Calculated properties

| compound | space group | method | result |
|---|---|---|---|
| YAg₂F₅ | Pnma, No. 62 | r2SCAN + spin-orbit coupling | valence spin splitting 0.00 meV; valence spin splitting coefficient α 0.00 eV Å; conduction spin splitting 0.00 meV; conduction spin splitting coefficient α 0.00 eV Å |
| ordered Ba₁.₅Sr₀.₅Sn | Ibam, No. 72 | r2SCAN + spin-orbit coupling | valence spin splitting 0.00 meV; valence spin splitting coefficient α 0.00 eV Å; conduction spin splitting 0.00 meV; conduction spin splitting coefficient α 0.00 eV Å |
| C₇H₁₃InO₂ | P1̄, No. 2 | r2SCAN + spin-orbit coupling | valence spin splitting 0.00 meV; valence spin splitting coefficient α 0.00 eV Å; conduction spin splitting 0.00 meV; conduction spin splitting coefficient α 0.00 eV Å |
| Li₄GaF₇ | F4̄3m, No. 216 | r2SCAN + spin-orbit coupling | valence spin splitting 0.00 meV; conduction spin splitting 0.00 meV |
| Rb₂NbO₂F₃ | Pnma, No. 62 | r2SCAN + spin-orbit coupling | valence spin splitting 0.00 meV; valence spin splitting coefficient α 0.00 eV Å; conduction spin splitting 0.00 meV; conduction spin splitting coefficient α 0.00 eV Å |
| C₂H₂F₃KO₄S | P2₁/c, No. 14 | r2SCAN + spin-orbit coupling | valence spin splitting 0.00 meV; valence spin splitting coefficient α 0.00 eV Å; conduction spin splitting 0.00 meV; conduction spin splitting coefficient α 0.00 eV Å |
| TlSb5S8 | Pc | r2SCAN + spin-orbit coupling | valence spin splitting 4 meV; conduction spin splitting 57 meV |
| Y₂MgPtO₆ | P2₁/c, No. 14 | r2SCAN + spin-orbit coupling | valence spin splitting 0.00 meV; valence spin splitting coefficient α 0.00 eV Å; conduction spin splitting 0.00 meV; conduction spin splitting coefficient α 0.00 eV Å |
| AgGaCl₄ | P4̄2c, No. 112 | r2SCAN + spin-orbit coupling | valence spin splitting 0.00 meV; valence spin splitting coefficient α 0.05 eV Å; conduction spin splitting 0.00 meV |
| CsAgPtBr6 | P312 | r2SCAN + spin-orbit coupling | valence spin splitting 12 meV; conduction spin splitting 9 meV |
| CaCuScTe2S | Cmcm | r2SCAN + spin-orbit coupling | valence spin splitting 0.00 meV; valence spin splitting coefficient α 0.00 eV Å; conduction spin splitting 0.00 meV; conduction spin splitting coefficient α 0.00 eV Å |
| CsCuZnSe₂ | Cmme, No. 67 | r2SCAN + spin-orbit coupling | valence spin splitting 0.00 meV; valence spin splitting coefficient α 0.00 eV Å; conduction spin splitting 0.00 meV; conduction spin splitting coefficient α 0.00 eV Å |
| CsSr2Nb3O10 | P4/mmm | r2SCAN + spin-orbit coupling | valence spin splitting 0.00 meV; valence spin splitting coefficient α 0.00 eV Å; conduction spin splitting 0.00 meV; conduction spin splitting coefficient α 0.00 eV Å |
| CaPbIn2O6 | R3 | r2SCAN + spin-orbit coupling | valence spin splitting 5 meV; conduction spin splitting 0.00 meV; conduction spin splitting coefficient α 0.09 eV Å |
| K₃La(AsO₄)₂ | P2₁, No. 4 | r2SCAN + spin-orbit coupling | valence spin splitting 1 meV; conduction spin splitting 0.00 meV |
| TlPbInCl₆ | P312, No. 149 | r2SCAN + spin-orbit coupling | valence spin splitting 0.00 meV; valence spin splitting coefficient α 0.06 eV Å; conduction spin splitting 200 meV |
| KTeO2F | P21/c | r2SCAN + spin-orbit coupling | valence spin splitting 0.00 meV; valence spin splitting coefficient α 0.00 eV Å; conduction spin splitting 0.00 meV; conduction spin splitting coefficient α 0.00 eV Å |
| NaCuMgSe₂ | P2/c, No. 13 | r2SCAN + spin-orbit coupling | valence spin splitting 0.00 meV; valence spin splitting coefficient α 0.00 eV Å; conduction spin splitting 0.00 meV; conduction spin splitting coefficient α 0.00 eV Å |
| Ba5(PO4)3F | P63/m | r2SCAN + spin-orbit coupling | valence spin splitting 0.00 meV; valence spin splitting coefficient α 0.00 eV Å; conduction spin splitting 0.00 meV; conduction spin splitting coefficient α 0.00 eV Å |
| C₁₂H₁₁BrO₂ | P2₁, No. 4 | r2SCAN + spin-orbit coupling | valence spin splitting 0.00 meV; conduction spin splitting 0.00 meV |
| Ba₂InSbSe₅ | Cmc2₁, No. 36 | r2SCAN + spin-orbit coupling | valence spin splitting 15 meV; conduction spin splitting 0.00 meV; conduction spin splitting coefficient α 0.17 eV Å |
| CsNaHfS₃ | Cmcm, No. 63 | r2SCAN + spin-orbit coupling | valence spin splitting 0.00 meV; valence spin splitting coefficient α 0.00 eV Å; conduction spin splitting 0.00 meV; conduction spin splitting coefficient α 0.00 eV Å |
| C₆H₈N₁₀S₂Zn | P1̄, No. 2 | r2SCAN + spin-orbit coupling | valence spin splitting 0.00 meV; valence spin splitting coefficient α 0.00 eV Å; conduction spin splitting 0.00 meV; conduction spin splitting coefficient α 0.00 eV Å |
| BaCuGaP₂ | C2/m, No. 12 | r2SCAN + spin-orbit coupling | valence spin splitting 0.00 meV; valence spin splitting coefficient α 0.00 eV Å; conduction spin splitting 0.00 meV; conduction spin splitting coefficient α 0.00 eV Å |
| C₁₄H₁₀F₆N₂ | P1̄, No. 2 | r2SCAN + spin-orbit coupling | valence spin splitting 0.00 meV; valence spin splitting coefficient α 0.00 eV Å; conduction spin splitting 0.00 meV; conduction spin splitting coefficient α 0.00 eV Å |
| ZrTiS4 | C2/m | r2SCAN + spin-orbit coupling | valence spin splitting 0.00 meV; valence spin splitting coefficient α 0.00 eV Å; conduction spin splitting 0.00 meV; conduction spin splitting coefficient α 0.00 eV Å |
| Ba(H2PO2)2 | Ccce | r2SCAN + spin-orbit coupling | valence spin splitting 0.00 meV; valence spin splitting coefficient α 0.00 eV Å; conduction spin splitting 0.00 meV; conduction spin splitting coefficient α 0.00 eV Å |
| Ra₂H₂Po | I4/mmm, No. 139 | r2SCAN + spin-orbit coupling | valence spin splitting 0.00 meV; valence spin splitting coefficient α 0.00 eV Å; conduction spin splitting 0.00 meV; conduction spin splitting coefficient α 0.00 eV Å |
| Hg₂Zn₂OF₆ | Fd3̄m, No. 227 | r2SCAN + spin-orbit coupling | valence spin splitting 0.00 meV; valence spin splitting coefficient α 0.00 eV Å; conduction spin splitting 0.00 meV; conduction spin splitting coefficient α 0.00 eV Å |
| C₅H₁₅B₁₀IO₂ | P1̄, No. 2 | r2SCAN + spin-orbit coupling | valence spin splitting 0.00 meV; valence spin splitting coefficient α 0.00 eV Å; conduction spin splitting 0.00 meV; conduction spin splitting coefficient α 0.00 eV Å |
| RbTaH₂Cl₈ | P1̄, No. 2 | r2SCAN + spin-orbit coupling | valence spin splitting 0.00 meV; valence spin splitting coefficient α 0.00 eV Å; conduction spin splitting 0.00 meV; conduction spin splitting coefficient α 0.00 eV Å |
| Ca₃Ga₃TaSi₂O₁₄ | P321, No. 150 | r2SCAN + spin-orbit coupling | valence spin splitting 12 meV; conduction spin splitting 2 meV; conduction spin splitting coefficient α 0.07 eV Å |